Calculated properties

ZnSe (zinc(II) selenide)
functional: GGA-PBE
calculated band gap: 1.15 eV
experiment: band gap = 2.7 eV (p-type)

orthorhombic MnKCs2O4 in Cmc2_1
functional: r2SCAN+U
E_form: -1.77 eV/atom

orthorhombic SnPbS2 in Pmc2_1
functional: HSE06 hybrid DFT
calculated band gap: 1.18 eV
experiment: SnPbS2 (Pnma): optical gap = 1.05 eV

cubic NpNaF6 in Fm-3m
functional: r2SCAN meta-GGA
average volume per atom: 20.5 Å³/atom

Sr2TaVO6 in I4/m
functional: r2SCAN+U
maximum local magnetic moment: 1.47 μ_B
saturation magnetization: 0.00 T
lowest energy among non-FM spin configurations, referenced to FM: -32 meV per magnetic atom

cubic NiV6Te in Pm-3
functional: GGA-PBE
average volume per atom: 13.9 Å³/atom

monoclinic LuScCm2O6 in C2/m
functional: HSE06 hybrid DFT
calculated band gap: 3.80 eV

tetragonal MnCuKF6 in I4/mmm
functional: r2SCAN+U
remark: the magnetic order is undecided
net magnetic moment μ: 0.44 μ_B/atom